Calculated properties

According to vdW-DF-cx, a 2D form of monoclinic Bi2InSbS2Te4 [Pm] (number of layers: 2) (remark: doubtful) has an E_vac − E_CBM of 4.55 eV.
At the GGA-PBE level, the (111) surface of L12 Fe3Pt [Pm-3m] (8.6 Å film) shows a net magnetization of 2.20 μ_B/atom.
According to GGA-PBEsol, a 2D form of Hf3SnSe2S6 has a VBM depth below vacuum of 6.21 eV.
According to DFT-LDA, tetragonal SiS2(110) surface (t_film = 9.5 Å) has a VBM depth below vacuum of 6.78 eV.
According to revTPSS, Zr substituting for Hf (next to 2 C and 4 N) in Hf3C2N [I4/mmm] (1 in 15) has a mean density of states in a window of roughly ±0.4 eV centred on E_F of 0.198 states/eV per atom.
At the PBE+D3(BJ) level, a sheet of HfZrS4 [P2/m] (3 layers) shows an E_vac − E_CBM of 5.36 eV.
According to PET-MAD-S 1.6 (machine-learned potential), monoclinic ordered TiSi0.5Ge0.5 [P2_1/m] has a formation energy from the elements of -0.71 eV atom⁻¹.
At the r2SCAN meta-GGA level, the neutral F interstitial in tetragonal ordered Mg0.5Zn0.5O [P4/mmm] (32-atom supercell) (remark: doubtful) shows a theoretical largest E_g near the Fermi energy of 1.231 eV. In the lab, Mg0.5Zn0.5O (alloy) shows a band gap of 4.5 eV (film, metastable solid solution).
At the r2SCAN meta-GGA level, a thin film exposing the (111) face of Au (≈12 Å thick, Au → Ag substitution at the outermost Au sites) (remark: doubtful) shows a work function φ of 4.54 eV.
At the MACE-MPA-0 (machine-learned potential) level, Sn2Si3Ge5 [C2] shows a volume per atom of 24.3 Å^3/atom.
At the PBE+D3(BJ) level, CuPt-type GaAs0.5Sb0.5(11-20) surface (t_film = 8.5 Å) shows a VBM depth below vacuum of 4.72 eV.
According to SevenNet-l3i5 (machine-learned potential), rhombohedral ordered Ga0.5Al0.5Sb [R3m] has a formation energy from the elements of -0.15 eV atom⁻¹.
At the r2SCAN meta-GGA level, vanadium at the Ti position in orthorhombic MgTiN2 [Pnma] (25% V substitution) shows a total spin moment m_s of the cell of 1 Bohr magnetons and a largest local spin magnetic moment μ_spin of 0.792 Bohr magnetons.
According to r2SCAN+rVV10, a 2D form of rhombohedral ordered InSe0.5S0.5 [R3m] (number of layers: 3) (remark: doubtful) has a VBM depth below vacuum of 6.16 eV.
At the PET-OMat-S (machine-learned potential) level, tetragonal Mn2FeCoNi12 [I4/mmm] shows a bulk modulus B_0 of 173 GPa.
At the r2SCAN+D3(BJ)-ATM level, Ge at the P position in hexagonal Li3P [P6_3/mmc] (5.56% Ge doping, +2% biaxial strain in the (0001) plane) (remark: doubtful) shows a total spin moment m_s of the cell of 1 Bohr magnetons.
At the GGA-PBEsol level, N at the O position (next to 1 Si) in orthorhombic ordered WGe0.5Si0.5O4 [Cmmm] (12.5% N substitution) shows a mean density of states in a window of roughly ±0.4 eV centred on E_F of 0.188 states/eV per atom.
At the PBE+D3(BJ) level, monoclinic NbSnS2Se2 [Pm] shows a mean density of states in a window of roughly ±0.2 eV centred on E_F of 0.403 states/eV per atom.
According to PET-OMAD-S (machine-learned potential), rhombohedral ScGaO3(11-20) surface [R3c] (t_film = 5.2 Å) has a surface energy σ of 1.29 J/m².
According to r2SCAN meta-GGA, rhombohedral Ca2N(11-20) surface [R-3m] (t_film = 5.3 Å) has a mean nearest-neighbour distance of 2.247 angstrom, a height difference between the highest and lowest nuclei in the film of 3.498 angstrom and a separation of the closest pair of atoms of 2.192 angstrom.
According to PET-MAD-S 1.6 (machine-learned potential), orthorhombic CaF2(010) surface [Pnma] (t_film = 5.3 Å) has a surface energy σ of 0.75 J/m². As measured, CaF2 (phase not stated) has a surface energy of 0.45 J/m² (78 K).
At the GGA-PBEsol level, the (11-20) surface of ZrNbCN [P3m1] (7.8 Å film) shows a work function φ of 3.66 eV.
At the revPBE level, the (100) surface of HInO2 [Pmn21] (8.2 Å film) shows an E_vac − E_CBM of 4.33 eV.
According to rSCAN, W at the Nb position in rhombohedral ZrNbC2 [R-3m] (1 of 7 replaced) has a mean density of states in a window of roughly ±0.4 eV centred on E_F of 0.295 states/eV per atom.
According to GGA-PBE, CsCdF3 [R-3m] (under +3% of biaxial strain in the (111) plane (on the ordered crystal's own axes)) has an a-axis lattice constant of 6.640 angstrom and a unit-cell edge length c of 7.685 angstrom.
At the GGA-PBE level, GaAl3PSb3 [Amm2] shows an a-axis lattice constant of 4.271 angstrom, a unit-cell parameter b of 8.552 angstrom, a unit-cell edge length c of 12.07 angstrom, a density of 4.119 g/cm3, a mean nearest-neighbour distance of 2.545 angstrom and an average bond length from Sb to its 4 closest atoms of 2.665 angstrom.
At the PBE+D3(BJ) level, a 2D form of rhombohedral Sn3Se5S [R3] (number of layers: 2) (remark: doubtful) shows an E_vac − E_CBM of 5.31 eV.
According to DFT-LDA, a 2D form of trigonal ZrSSe [P3m1] (number of layers: 4) (remark: doubtful) has an E_vac − E_CBM of 5.51 eV.
According to GGA-PBEsol, orthorhombic K3TaNb2O9 [Amm2] has a formation energy from the elements of -2.68 eV atom⁻¹.
According to r2SCAN+rVV10, a 2D form of rhombohedral Bi2Te3 [R-3m] (number of layers: 2) has a conduction-band effective mass of 0.10 m0.
At the GGA-PBEsol level, orthorhombic PdAuSn8(010) surface [C222] (t_film = 5.9 Å) shows a work function φ of 4.05 eV.
According to GGA-PBE, tetragonal LaSi2TaO8(100) surface [I-4m2] (t_film = 6.9 Å) has a VBM depth below vacuum of 7.32 eV.